{"formula": "Cd3 Hg1 S4", "sg": "No. 215", "xc": "the study of doping limits (r2SCAN+rVV10, against HSE06's band edges)", "n-type doping limit below the CBM [eV]": -0.49}
{"formula": "Sc17Ti4Ta4C21", "sg": "P-1", "xc": "DFT-r2SCAN", "atomic volume [Å³ per atom]": 13.2}
{"formula": "Be2 Ge1 N4 Si1", "sg": "No. 7", "case": "(2 1 0) face", "xc": "DFT-r2SCAN", "specific surface energy [J/m^2]": 2.30}
{"formula": "C2 Ge1 Nb3", "sg": "No. 194", "case": "(10-10) face", "xc": "DFT-r2SCAN", "remark": "on (10−10), O next to Nb, H to C and Nb", "kinetic barrier to dissociative adsorption of H2O gas with the r2SCAN meta-GGA [eV]": 0.02, "dissociation barrier of adsorbed H2O (r2SCAN) [eV]": 0.74, "r2SCAN TS energy for H2O dissociation relative to the gas-phase molecule and clean surface [eV]": 0.02}
{"formula": "Co7 Cs16 Li16 O32 P1", "sg": "No. 1", "xc": "r2SCAN+U", "volumetric mass density [g/cm³]": 4.46, "ΔE vs. competing phases [meV/atom]": 17}
{"formula": "F7 Ga1 Zn2", "sg": "No. 2", "xc": "DFT-r2SCAN", "net magnetic moment μ [μB/atom]": 0.00}
{"formula": "KGdN2H2", "sg": "R-3m", "case": "(0001) surface", "xc": "DFT-r2SCAN", "specific surface energy [J/m^2]": 0.24}
{"formula": "Ge1 H8 O16 Si3 Sr4", "sg": "No. 3", "case": "face: (1 0 0)", "xc": "a search for surface states (r2SCAN)", "computed total extent of surface states into the band gap [eV]": 0.40, "computed extension of filled surface states into the gap from the valence band edge [eV]": 0.35, "computed in-gap extent of unoccupied surface states below the bulk CBM [eV]": 0.05}
{"formula": "Ba1 In2 Se2 Te2", "sg": "No. 62", "xc": "r2SCAN+rVV10", "computed Eg [eV]": 0.14}
{"formula": "Cd2 Cu2 Ge1 S10 Zn5", "sg": "No. 5", "xc": "r2SCAN+rVV10", "net magnetic moment μ [μB/atom]": 0.00}
{"formula": "Ge1 In4 S8", "sg": "No. 216", "xc": "DFT-r2SCAN", "net magnetic moment μ [μB/atom]": 0.00}
{"formula": "Ga1 Rh3 Se6", "sg": "No. 141", "xc": "DFT-r2SCAN", "shear modulus [GPa]": 33, "elastic modulus [GPa]": 85}
{"formula": "W2SiB2", "sg": "Pmmn", "case": "(001) surface", "xc": "learned potential, on a structure that it relaxed and DFT didn't", "MLIP adsorption energy of H (MLIP-relaxed structure, no DFT relaxation) [eV]": -0.12}
{"formula": "As3 B1 Ga2", "sg": "No. 136", "case": "(1 0 0) face", "xc": "DFT-r2SCAN", "specific surface energy [J/m^2]": 0.50}
{"formula": "Ca24Sn3TeO32", "sg": "Pm-3m", "xc": "r2SCANh", "atomic volume [Å³ per atom]": 14.4}
{"formula": "As1 In2 O8 V1", "sg": "No. 26", "case": "neutral vacant O site (Va_O)", "xc": "DFT-r2SCAN", "total magnetic moment change ΔM upon vacancy formation [μ_B]": 0.00}
{"formula": "Ge1 La3 Na1 S3", "sg": "No. 214", "xc": "DFT-r2SCAN", "bulk modulus [GPa]": 56}
{"formula": "Y2Au2In", "sg": "P4/mbm", "xc": "DFT-r2SCAN", "atomic volume [Å³ per atom]": 23.4}
{"formula": "Hf3P2N2", "sg": "R-3m", "xc": "DFT-r2SCAN", "atomic volume [Å³ per atom]": 15.6}
{"formula": "Ga1 Ni6 Te2", "sg": "No. 65", "xc": "DFT-r2SCAN", "net magnetic moment μ [μB/atom]": 0.00}
{"formula": "B1 Pd4", "sg": "No. 15", "xc": "DFT-r2SCAN", "volumetric mass density [g/cm³]": 10.66, "ΔE vs. competing phases [meV/atom]": -4, "cohesive energy [eV atom⁻¹]": 4.76, "D(EF) [per eV per atom]": 0.28}
{"formula": "Ag1 Al1 Cs2 F6", "sg": "No. 225", "xc": "DFT-HSE06", "computed Eg [eV]": 5.68}
{"formula": "Hf6 Os1 Sb2", "sg": "No. 189", "xc": "DFT-PBEsol", "atomic volume [Å³ per atom]": 20.6}
{"formula": "chalcopyrite magnesium germanium diarsenide", "xc": "DFT-HSE06", "atomic volume [Å³ per atom]": 24.7}
{"formula": "O4 Rb3 Ta1", "sg": "No. 62", "xc": "DFT-r2SCAN", "self-trapping energy for holes [eV]": 0.62, "energy of the self-trapped hole level above the valence band maximum [eV]": 1.47}
{"formula": "Ag1 Ga1 Te4 Zn2", "sg": "No. 121", "xc": "DFT-HSE06", "computed minimum vertical gap between the valence and conduction bands [eV]": 1.72, "bandgap calculated with spin–orbit coupling (SOC) [eV]": 1.45}
{"formula": "NaAgBeSiS4", "sg": "Pc", "xc": "DFT-r2SCAN", "volumetric mass density [g/cm³]": 3.09, "ΔE vs. competing phases [meV/atom]": 33, "cohesive energy [eV atom⁻¹]": 3.93}
{"formula": "MgPd3TlSb", "sg": "P3m1", "case": "(0001) surface", "xc": "DFT-r2SCAN", "remark": "on the Tl side of (0001), nearest to Mg and Pd", "kinetic barrier to dissociative adsorption of H2O gas with the r2SCAN meta-GGA [eV]": 0.54, "dissociation barrier of adsorbed H2O (r2SCAN) [eV]": 0.75, "r2SCAN TS energy for H2O dissociation relative to the gas-phase molecule and clean surface [eV]": 0.54, "r2SCAN dissociative adsorption energy of H2O (adjacent fragments) [eV]": -0.04}
{"formula": "Ag1 Hg1 Mg1 S4 Tl1", "sg": "No. 82", "case": "(1 0 2) face", "xc": "DFT-r2SCAN", "specific surface energy [J/m^2]": 0.41}
{"formula": "TiSnO3", "sg": "P42/n", "xc": "r2SCAN+U", "shear modulus [GPa]": 36, "elastic modulus [GPa]": 88}
{"formula": "Ga3 Na3 Se8 Si1", "sg": "No. 89", "xc": "r2SCAN+rVV10", "volumetric mass density [g/cm³]": 4.23, "ΔE vs. competing phases [meV/atom]": 4, "cohesive energy [eV atom⁻¹]": 3.51}
{"formula": "B1 calcium monoselenide", "case": "temperature: 300, carriers: holes, doping: 19", "xc": "r2SCAN's bands with HSE06's correction to the gap (with spin-orbit coupling)", "bandgap calculated with spin–orbit coupling (SOC) [eV]": 2.82, "expt.": "band gap = 3.85 eV (NaCl type, single crystal, 2 K, indirect, X conduction band to Gamma valence band)"}